First-principles data

BaInCr2O8 (P-3, no. 147) | r²SCAN+U | calculated width of the forbidden gap in the insulating spin sub-band 3.45 eV
NpPd2Si2 (I4/mmm, no. 139) | r2SCAN meta-GGA | 6d orbital population per Np atom (occupied states) 2.4 | band center ε_6d − EF of occupied Np states -2.93 eV | 5f orbital population per Np atom (occupied states) 4.1 | band center ε_5f − EF of occupied Np states -0.81 eV | 4d orbital population per Pd atom (occupied states) 9.2 | band center ε_4d − EF of occupied Pd states -3.79 eV
LiMnNiGe (F-43m) | r2SCAN meta-GGA | mean Bader atomic volume of lithium 2.9 Å³ | mean Bader atomic volume of manganese 12.8 Å³ | mean Bader atomic volume of nickel 14.5 Å³ | mean Bader atomic volume of germanium 19.0 Å³
FeNi4Pt (Cmmm, no. 65) | r2SCAN meta-GGA | Vzz(Fe) 1.75 ×10²¹ V/m² | quadrupole asymmetry parameter for iron 0.15
CaMg6Ag6 (Immm, no. 71) | r2SCAN meta-GGA | nearest-neighbour Ag–Ag distance 2.80 angstrom | minimum Mg–Ag interatomic distance 2.81 angstrom | minimum Ca–Mg interatomic distance 3.27 angstrom
Ti3VRu2 (P4/mmm, no. 123) | r2SCAN meta-GGA | minimum Ti–Ru interatomic distance 2.65 angstrom | minimum Ti–V interatomic distance 2.73 angstrom
W3Te2Se4 (P3m1, no. 156) | r²SCAN shifted to the HSE06 gap + SOC | calculated absorption onset energy minus bandgap 0.54 eV | direct absorption onset at α = 10 μm⁻¹ 1.85 eV | direct optical absorption coefficient α at λ = 589 nm 17 per μm | ideal PCE at 0.5 μm absorber thickness (direct transitions only) 17.4 %
PbZrO4 (I41/a, no. 88) | r2SCAN meta-GGA | 2p orbital population per O atom (occupied states) 4.9 | oxygen 2p band centre (filled states only, valence band top at zero) -1.98 eV